Simulation summary

Task: estimate the r2SCAN+U result for Y2CrRuO7 (Imma).
Answer: elastic stiffness C44 99.9 GPa, elastic stiffness C55 112 GPa and elastic stiffness C66 102 GPa

Q: What does r2SCAN+rVV10 shifted to the HSE06 gap give for C$_{14}$H$_{16}$CoN$_6$O$_4$S$_2$ (P$\bar{1}$, #2)?
A: The refractive index extrapolated to infinite wavelength is 1.73, the ion-clamped dielectric constant is 3.00, the index of refraction at 589 nm is 1.76, the Δn (long-wavelength limit) is 0.188, the optical anisotropy Δn (589 nm) is 0.204 and the Abbe's number is 33.

Task: estimate the r2SCAN meta-GGA result for ordered SrMg$_2$Sn$_{0.5}$Ge$_{1.5}$ (P$\bar{4}$m2, #115).
Answer: electric field gradient V$_{zz}$ at Sr 2.50 ×10²¹ V/m², asymmetry parameter η of the Sr EFG tensor 0.16, size of the Sr NMR quadrupolar coupling C$_Q$ 18.4 MHz, position of the highest-frequency peak in the strontium NQR spectrum 3.06 MHz, electric field gradient V$_{zz}$ at Sn -24.4 ×10²¹ V/m² and asymmetry parameter η of the Sn EFG tensor 0.00

Task: estimate the r2SCAN+rVV10 result for Rb$_3$TlCl$_6$ (P2$_1$/c, #14).
Answer: effective mass of electrons 1.10 m0